Computed values

monoclinic HfO2 in P21/c, Si on Hf's site next to W on Hf's site, charge -1, spin 1/2, about C1 symmetry, nucleus: O with 1 W at 2.06 Å and 2 Hf at 2.09 to 2.14 Å, 2.06 Å from the atom with the most spin / PBEsol on HSE06 geometries (remark: may be spin-contaminated) / ¹⁷O Fermi contact term: 49.2 MHz / anisotropic ¹⁷O hyperfine coupling constant b (A∥ = a + 2b): 5.91 MHz / CQ(¹⁷O): -1.94 MHz / N↑ − N↓ in the atom's Voronoi cell: 0.022 electrons
ordered Hf0.5Zr0.5O2 in Pc, complex of a F atom occupying an O lattice site and an Y atom occupying a Hf lattice site, polar orthorhombic phase, Hf and Zr in alternate (001) planes, charge +1, spin 1/2, on the O site with 2 Hf and 1 Zr at a mean 2.11 Å, about C1 symmetry, nucleus: O with 2 Zr at 2.12 to 2.17 Å, 1 O at 2.35 Å and 1 Y at 2.35 Å, with the most spin / r²SCAN on HSE06 geometries (remark: a lower, rearranged state exists; in a test radical the isotropic part was over 25% off the all-electron value) / ¹⁷O Fermi contact term: -77.9 MHz / anisotropic ¹⁷O hyperfine coupling constant b (A∥ = a + 2b): -86.1 MHz
α-Al2O3 in R-3c, Zr on Al's site next to interstitial H, charge +1, spin 1/2, about C1 symmetry, nucleus: O with 3 Al at 1.85 to 1.98 Å, 1 Zr at 2.01 Å and 1 H at 2.07 Å, 2.07 Å from the atom with the most spin, mean of 2 alike / PBEsol on HSE06 geometries (remark: this charge is never the stable one) / ¹⁷O Fermi contact term: -3.86 MHz / anisotropic ¹⁷O hyperfine coupling constant b (A∥ = a + 2b): -7.34 MHz / CQ(¹⁷O): 2.29 MHz / N↑ − N↓ in the atom's Voronoi cell: 0.041 electrons
monoclinic ZrO2, complex of a Ge atom occupying a Zr lattice site and an Y atom occupying a Zr lattice site, charge 0, spin 1/2, about C1 symmetry, nucleus: O with 1 Ge at 1.87 Å, 1 Zr at 2.19 Å and 1 Y at 2.59 Å, 2.2 Å from the atom with the most spin / hybrid DFT (HSE06) (remark: a lower, rearranged state exists) / ¹⁷O Fermi contact term: -53.5 MHz / anisotropic ¹⁷O hyperfine coupling constant b (A∥ = a + 2b): -71.2 MHz / CQ(¹⁷O): 8.11 MHz / EFG asymmetry parameter η: 0.47 / N↑ − N↓ in the atom's Voronoi cell: 0.445 electrons / s-projected spin magnetization within the atom's PAW sphere: 0.010 electrons